Simulation summary

HSE06 ΔSCF on r²SCAN+rVV10 geometries gives a C atom (in C5HF6O2; bonded to O and 2 C) of reacted hexafluoroacetylacetone (enol) (split into C5HF6O2 (on Hf and O) and H (on O)) on pristine monoclinic HfO2(001) (θ = 0.95 nm⁻²) (remark: its lab check passed, but had no case like this; the surface is metastable, as it has a lower form; other products may be lower) a C 1s binding energy (referenced to the vacuum level of the adsorbate-free surface, calibrated to one measured line) of 291.80 eV. HSE06 ΔSCF on r²SCAN+rVV10 geometries predicts that a C atom (in C9H22O4V; bonded to 3 H and C; one of 6 alike) of the adsorbed product of the step O-H* + VO(OiPr)3 → O-V(OH)(OiPr)3* on α-cristobalite SiO2(101) with 4.9 single silanols per nm² (coverage 0.61 per nm²) (remark: its lab check passed, but had no case like this; the product may have lower forms) has a C 1s binding energy (referenced to the vacuum level of the adsorbate-free surface, calibrated to one measured line) of 290.38 eV. RPBE ΔSCF on r²SCAN+rVV10 geometries predicts that a C atom (in C4H11NSi; bonded to 2 H, N and C; one of 2 alike) of reacted SiH3(NEt2) (split into C4H11NSi (on O and Ru) and 2 × H (on Ru)) on Ru(0001)-p(2×2)-O (θ = 1/4, hcp sites) (θ = 0.99 nm⁻²) (remark: its lab check passed, but had no case like this; other products may be lower) has a C 1s core-level binding energy relative to EF (calibrated against one experimental peak) of 285.33 eV. PBEsol ΔSCF on r²SCAN+rVV10 geometries gives a C atom (bonded to 3 H and N; one of 6 alike) of intact adsorbed ZrCp(NMe2)3 on pristine monoclinic ZrO2(-111) (θ = 0.75 nm⁻²) (remark: its lab check passed, but had no case like this) a C 1s binding energy (referenced to the vacuum level of the adsorbate-free surface, calibrated to one measured line) of 290.55 eV. PBEsol ΔSCF on r²SCAN+rVV10 geometries predicts that a C atom (bonded to 3 C and Ru) of intact adsorbed Ru(EtCp)2 on pristine β-Si3N4(0001) (θ = 0.67 nm⁻²) (remark: its lab check passed, but had no case like this; the surface is metastable, as it has a lower form; partly dissociated, with a bond stretched by over 18%; less sure, as electrons probably drifted into a level that the hole pulls down) has a C 1s binding energy (referenced to the vacuum level of the adsorbate-free surface, calibrated to one measured line) of 291.05 eV. r²SCAN ΔSCF on r²SCAN+rVV10 geometries predicts that a C atom (in C6H18HfN3; bonded to 3 H and N; C-N 1.46 Å; one of 4 alike) of the adsorbed product of the step Hf(NMe2)3* → Hf(NMe2)2* + NMe2* (earlier: Hf(NMe2)4 dissociates at its bond to NMe2) on clean Ge(100)-p(2×2) with buckled dimers (θ = 0.78 nm⁻²) (remark: its lab check passed, but had no case like this; the product may have lower forms) has a C 1s binding energy (referenced to the vacuum level of the adsorbate-free surface, calibrated to one measured line) of 291.33 eV. PBEsol ΔSCF on r²SCAN+rVV10 geometries predicts that a C atom (in C2H5Zn; bonded to 2 H, C and Zn) of the adsorbed product of the step O-H* + ZnEt2 → O-ZnEt* + C2H6 on chlorinated α-Al2O3 (0001), terminal Cl at 5.1 nm⁻², bridging OH at 5.1 nm⁻² (θ = 0.73 nm⁻²) (remark: its lab check passed, but had no case like this; the product may have lower forms) has a C 1s binding energy (referenced to the vacuum level of the adsorbate-free surface, calibrated to one measured line) of 289.69 eV.